tetragonal CuMnO6Te(110) surface [#102] by r²SCAN -> work function φ 6.8 eV
cubic Hf2InNb(110) surface [#225] by r²SCAN -> work function φ 4.3 eV
Zr2TaC2 [C2/c], (11-1) surface by r²SCAN -> work function φ 3.5 eV
orthorhombic Al9Co3Y2(010) surface [#63], ISPIN = 1 by r²SCAN -> work function φ 3.4 eV